{"formula": "free-standing (112) slab of tetragonal (P42/nmc) HfO2 with 8 cation layers", "case": "indexed on a 3.6 × 3.6 × 5.2 Å cell, with 3 NH3 taken up on each face per 36 Å² cell", "xc": "one-shot HSE06 on r2SCAN+rVV10 orbitals and geometries", "remark": "not checked against measurements; the film left that phase as it relaxed, and what it became depends on the search", "slab energy in excess of the bulk crystal and free NH3 at 0 K, divided by the total area of both surfaces [J/m2]": 0.040}